Computed values

Calculations on Zn diffusion along the (11-22)[1-100] symmetric tilt grain boundary in hcp Ru with RPBE (remark: the same calculation in r2SCAN missed its lab check) yield a segregation energy from its most stable site in bulk Ru (negative if bound) of -0.34 eV.